Calculated properties

According to HSE06, monoclinic LaYMo2N6 (Pm) (+2.4% uniaxial strain along [001], other dimensions held) has a calculated minimum direct energy gap of 2.171 eV.
At the HSE06 level, Cd2Hg2ZnSe5 (R3m) (+2.4% biaxial strain in the (10-10) plane) shows a mean atomic volume of 28.7 A^3/atom.
According to HSE06, Ru3Ge2 (P-3m1) has a mean atomic volume of 14.8 A^3/atom.
At the HSE06 level, ZrPd6In (P4/mmm) shows a calculated band-gap energy of 0.00 eV.
According to r2SCAN, tetragonal La2Rh4NiPdB2 (I4/mmm) has a ρ_calc of 9.514 g/cm3, a mean distance to the closest neighbouring atom of 2.274 angstrom, a length of lattice vector a of 6.034 angstrom, a cell length c of 8.400 angstrom, an average distance between Ni and its 2 nearest neighbours of 2.003 angstrom and an average distance between Pd and its 2 nearest neighbours of 2.197 angstrom.
According to r2SCAN, tetragonal Ti2Ag (I4/mmm) (-1% uniaxial strain along [001]) has a near-Fermi-level density of states (DOS, window half-width ≈ 0.2 eV) of 0.546 states/eV per atom, a ⟨v_F⟩ of 3.863 10⁵ m/s, an energy relative to the unstrained structure of 0.104 meV per atom and a uniaxial stress (tension positive) of -0.551 GPa.
At the PBEsol+DMFT level, tetragonal FeRhSi2 (P4/mmm) (on the lattice of FeCoSi2) shows a calculated band-gap energy of 0.00 eV.
At the r2SCAN level, trigonal AgSnGaF6 (P312) (-2% biaxial strain in the (11-20) plane) shows an energy relative to the unstrained structure of -0.886 meV per atom and an average in-plane stress (tensile positive) of 0.306 GPa.
At the r2SCAN level, tetragonal Zr3Si (I4/mmm) shows a near-Fermi-level density of states (DOS, window half-width ≈ 0.2 eV) of 0.868 states/eV per atom, a ⟨v_F⟩ of 3.416 10⁵ m/s, a direction-averaged ω_p of 4.194 eV, an intraband plasma frequency ω_p (E ∥ ab) of 4.505 eV, a c-axis unscreened plasma energy of 3.491 eV and a (ρλ)_avg over directions of 12.82 10⁻¹⁶ Ω m².
At the BEEF-vdW level, PdTe5 (P2/m) (+5.4% shear strain between [100] and [010]) shows a near-Fermi-level density of states (DOS, window half-width ≈ 0.2 eV) of 0.417 states/eV per atom, an energy relative to the unstrained structure of 4.949 meV per atom and a shearing stress (τ) of 1.052 GPa.
At the PBEsol level, triclinic CoHgC4N4Se3S (P1) (on the lattice of CdHgC4N4Se3S) shows a lowest optical phonon frequency at Γ (imaginary shown as negative) of 34.12 cm^-1.
According to HSE06, CrSe2 (Pa-3) (on the lattice of CrS2) has a magnetic moment per atom of 0.70 μB per atom.